Computed values

Within HISS + one-dimensional multiphonon theory with HSE06 coupling, Cd replacing Ga paired with Cd replacing Ga in gallium nitride (GaN) (net spin 1 μB at charge -1 and 0 μB at charge -2) (remark: the pair isn't bound at some charges; from an extrapolated curve; other routes probably dominate; such values missed their lab check badly, and real capture can be far faster) is found to have a hole trapping cross-section at 300 K, direct multiphonon mechanism, trap charge -2 before capture of 1.4e-19 cm².

Antisite Ga on the As sublattice paired with interstitial H in gallium arsenide (GaAs) (net spin 1 μB at charge 0 and 0 μB at charge -1) was studied in HISS + one-dimensional multiphonon theory with HSE06 coupling (remark: from an extrapolated curve; other routes probably dominate; such values missed their lab check badly, and real capture can be far faster), where its hole trapping cross-section at 300 K, direct multiphonon mechanism, trap charge -1 before capture equals 2.1e-15 cm².

Within r²SCAN + one-dimensional multiphonon theory with HSE06 coupling, a vacancy of N next to interstitial H in beta-Si3N4 (space group P63/m) (on the N site with 3 Si neighbours at a mean 1.74 Å, net spin 0 μB at charge 0 and 1 μB at charge -1, in a metastable form at charge 0) (remark: one charge is never the lowest (negative U); other routes probably dominate; such values missed their lab check badly, and real capture can be far faster) is found to have a hole trapping cross-section at 300 K, direct multiphonon mechanism, trap charge -1 before capture of 3.4e-20 cm².

Within HSE06 + one-dimensional multiphonon theory, vanadium replacing Ge in tetragonal germanium dioxide (net spin 1 μB at charge 0 and 2 μB at charge -1) (remark: other routes probably dominate; such values missed their lab check badly, and real capture can be far faster) is found to have a direct multiphonon electron capture cross-section at 300 K, charge state 0 of 1e-20 cm², a direct multiphonon electron capture cross-section at 150 K, charge state 0 of 1.5e-20 cm², a direct multiphonon electron capture cross-section at 450 K, charge state 0 of 8.3e-21 cm², a direct multiphonon rate coefficient for electron capture at T = 300 K into the defect with initial charge q = 0 of 2.3e-13 cm³/s and an apparent activation energy for thermally activated electron capture, from σn(T) near 300 K, capture at charge 0 of -0.01 eV.

Within HISS + one-dimensional multiphonon theory with HSE06 coupling, S replacing O paired with interstitial H in monoclinic hafnium oxide (space group P2_1/c) (on the O site with 3 Hf neighbours at a mean 2.08 Å, net spin 0 μB at charge +3 and 1 μB at charge +2) (remark: it has rearranged away from the named sites; a lower electronic state was found; one charge is never the lowest (negative U); the host also self-traps holes; other routes probably dominate; the repulsion is overstated; such values missed their lab check badly, and real capture can be far faster) is found to have a hole trapping cross-section at 300 K, direct multiphonon mechanism, trap charge +2 before capture of 8.4e-22 cm².

Ga on In's site next to a vacancy of In in bixbyite In2O3 (space group Ia-3) (on the In site with 6 O neighbours at a mean 2.19 Å and the In site with 6 O neighbours at a mean 2.19 Å, net spin 1 μB at charge 0 and 0 μB at charge -1) was studied in HISS + one-dimensional multiphonon theory with HSE06 coupling (remark: the host also self-traps holes; from an extrapolated curve; other routes probably dominate; such values missed their lab check badly, and real capture can be far faster), where its hole trapping cross-section at 300 K, direct multiphonon mechanism, trap charge -1 before capture equals 2.8e-16 cm².

Within r²SCAN + one-dimensional multiphonon theory with HSE06 coupling, a substitutional Pt impurity paired with interstitial Li in silicon (Si) (net spin 0 μB at charge +1 and 1 μB at charge 0) (remark: the spin is unsure; from an extrapolated curve; such values missed their lab check badly, and real capture can be far faster) is found to have a hole trapping cross-section at 300 K, direct multiphonon mechanism, trap charge 0 before capture of 8.1e-17 cm².

Within HISS + one-dimensional multiphonon theory with HSE06 coupling, Hf replacing Ga paired with a Ga vacancy in beta-gallium oxide (on the Ga site with 4 O neighbours at a mean 1.84 Å and the Ga site with 4 O neighbours at a mean 1.84 Å, net spin 2 μB at charge 0 and 1 μB at charge -1) (remark: it has rearranged away from the named sites; one charge is never the lowest (negative U); the host also self-traps holes; from an extrapolated curve; other routes probably dominate; such values missed their lab check badly, and real capture can be far faster) is found to have a hole trapping cross-section at 300 K, direct multiphonon mechanism, trap charge -1 before capture of 1.4e-16 cm².

Within DD-r²SCAN + one-dimensional multiphonon theory with HSE06 coupling, N replacing C paired with interstitial N in 4H-silicon carbide (on the quasi-cubic site of C, net spin 1 μB at charge +1 and 0 μB at charge 0, in a metastable form at charge 0) (remark: it has rearranged away from the named sites; the carrier changes its orbital on the way; from an extrapolated curve; such values missed their lab check badly, and real capture can be far faster) is found to have a hole trapping cross-section at 300 K, direct multiphonon mechanism, trap charge 0 before capture of 2.9e-15 cm².

Within HISS + one-dimensional multiphonon theory with HSE06 coupling, Na on Al's site in alpha-Al2O3 (space group R-3c) (net spin 3 μB at charge +1 and 2 μB at charge 0) (remark: the spin is unsure; the carrier changes its orbital on the way; such values missed their lab check badly, and real capture can be far faster) is found to have a hole trapping cross-section at 300 K, direct multiphonon mechanism, trap charge 0 before capture of 2.4e-15 cm².

Within r²SCAN + one-dimensional multiphonon theory with HSE06 coupling, vanadium replacing Ti in anatase (titanium dioxide) (net spin 0 μB at charge +1 and 1 μB at charge 0) (remark: the carrier changes its orbital on the way; from an extrapolated curve; such values missed their lab check badly, and real capture can be far faster) is found to have a direct multiphonon electron capture cross-section at 300 K, charge state +1 of 2.1e-14 cm².

C replacing N in sinoite (disilicon dinitride oxide) (net spin 1 μB at charge 0 and 0 μB at charge -1) was studied in DD-r²SCAN + one-dimensional multiphonon theory with HSE06 coupling (remark: other routes probably dominate; such values missed their lab check badly, and real capture can be far faster), where its hole trapping cross-section at 300 K, direct multiphonon mechanism, trap charge -1 before capture equals 9.4e-23 cm².

Os replacing Ga in gallium phosphide (GaP) (net spin 2 μB at charge -1 and 3 μB at charge -2) was studied in HSE06 + one-dimensional multiphonon theory (remark: the spin is unsure; such values missed their lab check badly, and real capture can be far faster), where its direct multiphonon electron capture cross-section at 300 K, charge state -1 equals 5.2e-17 cm², its direct multiphonon electron capture cross-section at 150 K, charge state -1 equals 1.1e-17 cm², its direct multiphonon electron capture cross-section at 450 K, charge state -1 equals 1e-16 cm², its direct multiphonon rate coefficient for electron capture at T = 300 K into the defect with initial charge q = -1 equals 9.8e-10 cm³/s and its apparent activation energy for thermally activated electron capture, from σn(T) near 300 K, capture at charge -1 equals 0.05 eV.

B replacing Si paired with Ge replacing Si in α-quartz silica (net spin 2 μB at charge +1 and 1 μB at charge 0, in a metastable form at charge 0) was studied in HSE06 + one-dimensional multiphonon theory (remark: the carrier changes its orbital on the way; such values missed their lab check badly, and real capture can be far faster), where its hole trapping cross-section at 300 K, direct multiphonon mechanism, trap charge 0 before capture equals 5.4e-17 cm², its hole trapping cross-section at 150 K, direct multiphonon mechanism, trap charge 0 before capture equals 2.3e-17 cm², its hole trapping cross-section at 450 K, direct multiphonon mechanism, trap charge 0 before capture equals 9.1e-17 cm², its nonradiative hole capture coefficient at 300 K, direct multiphonon emission, for a centre initially in charge state 0 equals 3.1e-10 cm³/s and its local Arrhenius activation energy of the cross-section for capturing a hole at charge 0, near 300 K equals 0.03 eV.

Within r²SCAN + one-dimensional multiphonon theory with HSE06 coupling, Cr replacing Hf in ordered Hf0.5Zr0.5O2 (space group Pc) (net spin 3 μB at charge -1 and 4 μB at charge -2) (remark: from an extrapolated curve; such values missed their lab check badly, and real capture can be far faster) is found to have a direct multiphonon electron capture cross-section at 300 K, charge state -1 of 2.6e-17 cm².

Within DD-r²SCAN + one-dimensional multiphonon theory with HSE06 coupling, Be replacing Zr in monoclinic zirconia (net spin 1 μB at charge -1 and 0 μB at charge -2) (remark: it has rearranged away from the named sites; one charge is never the lowest (negative U); the host also self-traps holes; from an extrapolated curve; near or past the s-wave limit, so it only shows fast capture; such values missed their lab check badly, and real capture can be far faster) is found to have a hole trapping cross-section at 300 K, direct multiphonon mechanism, trap charge -2 before capture of 6e-13 cm².

In on Zn's site next to a vacancy of Zn in wurtzite ZnO (space group P63mc) (net spin 1 μB at charge 0 and 0 μB at charge -1) was studied in r²SCAN + one-dimensional multiphonon theory with HSE06 coupling (remark: near or past the s-wave limit, so it only shows fast capture; depends on where the coupling is taken; such values missed their lab check badly, and real capture can be far faster), where its hole trapping cross-section at 300 K, direct multiphonon mechanism, trap charge -1 before capture equals 2.2e-13 cm².

N replacing O in cuprite cuprous oxide (net spin 1 μB at charge 0 and 0 μB at charge -1) was studied in HISS + one-dimensional multiphonon theory with HSE06 coupling (remark: the carrier changes its orbital on the way; from an extrapolated curve; other routes probably dominate; such values missed their lab check badly, and real capture can be far faster), where its hole trapping cross-section at 300 K, direct multiphonon mechanism, trap charge -1 before capture equals 1.2e-22 cm².

P on Ge's site next to a vacancy of Ge in zinc-blende SiGe (space group F-43m) (an ordered alloy, net spin 1 μB at charge 0 and 0 μB at charge -1) was studied in HISS + one-dimensional multiphonon theory with HSE06 coupling (remark: the same atoms are lower as another defect; it has rearranged away from the named sites; a lower electronic state was found; the carrier changes its orbital on the way; one vibration describes it poorly; from an extrapolated curve; other routes probably dominate; such values missed their lab check badly, and real capture can be far faster), where its hole trapping cross-section at 300 K, direct multiphonon mechanism, trap charge -1 before capture equals 1.5e-17 cm².

Within r²SCAN + one-dimensional multiphonon theory with HSE06 coupling, interstitial H in 2H-tungsten disulfide (space group P6_3/mmc) (net spin 0 μB at charge +1 and 1 μB at charge 0, in a metastable form at charge +1) (remark: one vibration describes it poorly; such values missed their lab check badly, and real capture can be far faster) is found to have a hole trapping cross-section at 300 K, direct multiphonon mechanism, trap charge 0 before capture of 2.1e-15 cm².

Within r²SCAN + one-dimensional multiphonon theory with HSE06 coupling, Si replacing Y in cubic yttrium oxide (space group Ia-3) (on the Y site with 6 O neighbours at a mean 2.28 Å, net spin 1 μB at charge 0 and 0 μB at charge -1, in a metastable form at charge -1) (remark: one charge is never the lowest (negative U); a lower electronic state was found; one charge would lose its carrier to a band; such values missed their lab check badly, and real capture can be far faster) is found to have a direct multiphonon electron capture cross-section at 300 K, charge state 0 of 1.7e-18 cm².

Within HSE06 + one-dimensional multiphonon theory, Sn on Ga's site next to a vacancy of Ga in InGaZnO4 (space group P2/m) (with its cations ordered, net spin 1 μB at charge -1 and 0 μB at charge -2) (remark: one charge is never the lowest (negative U); the carrier changes its orbital on the way; from an extrapolated curve; near or past the s-wave limit, so it only shows fast capture; such values missed their lab check badly, and real capture can be far faster) is found to have a hole trapping cross-section at 300 K, direct multiphonon mechanism, trap charge -2 before capture of 5.9e-14 cm², a hole trapping cross-section at 150 K, direct multiphonon mechanism, trap charge -2 before capture of 7.1e-14 cm², a hole trapping cross-section at 450 K, direct multiphonon mechanism, trap charge -2 before capture of 6e-14 cm², a nonradiative hole capture coefficient at 300 K, direct multiphonon emission, for a centre initially in charge state -2 of 4.8e-07 cm³/s and a local Arrhenius activation energy of the cross-section for capturing a hole at charge -2, near 300 K of 0.00 eV.

Mn replacing B in cubic boron arsenide (space group F-43m) (net spin 4 μB at charge 0 and 5 μB at charge -1) was studied in r²SCAN + one-dimensional multiphonon theory with HSE06 coupling (remark: from an extrapolated curve; other routes probably dominate; such values missed their lab check badly, and real capture can be far faster), where its hole trapping cross-section at 300 K, direct multiphonon mechanism, trap charge -1 before capture equals 1.6e-21 cm².

Fe replacing La in hexagonal lanthanum oxide (net spin 4 μB at charge -1 and 3 μB at charge -2) was studied in r²SCAN + one-dimensional multiphonon theory with HSE06 coupling (remark: it has rearranged away from the named sites; a real capture probably passes through an excited state; one vibration describes it poorly; from an extrapolated curve; such values missed their lab check badly, and real capture can be far faster), where its direct multiphonon electron capture cross-section at 300 K, charge state -1 equals 1.7e-17 cm².